monoclinic GaInO$_{3}$ (No. 12)
functional: a calculation of effective masses (r2SCAN on HSE06's structure, without spin-orbit coupling)
hole mass in the lightest direction: 1.56 mₑ
hole mass in the heaviest direction: 24.3 mₑ
holes' distance to the next band at their edge: 0.34 eV
electrons' least distance to the next band, among the states near their edge: 3.74 eV
holes' least distance to the next band, among the states near their edge: 0.10 eV
distance from the electrons' edge to the other spin's: 0.00 eV

RbSrHfF7 (Cmcm)
functional: r²SCAN
magnetic moment: 0.00 μB/atom